First-principles data

PET-MAD-S 1.6+D3(BJ) (machine-learned potential) run on WMo3S3Se5 in P3m1, (0001) biaxial strain, ε = -3% finished: atomic volume = 19 Å³ per atom
DFT (PBEsol) run on Ge3Si in P3m1, (0001) biaxial strain, ε = +2.4% (remark: without LO-TO splitting) finished: top zone-centre optical mode = 374 1/cm
DFT (PBE) run on delta-TiH2 in Fm-3m (remark: doubtful: the average over energy may be far from the value at the Fermi level itself, and can even change the other way) finished: DOS near E_F (about ±0.2 eV) = 0.584 states/eV per atom
HSE06@PBE run on SnGeSSe in Pm finished: calculated E_g (direct) = 1.409 eV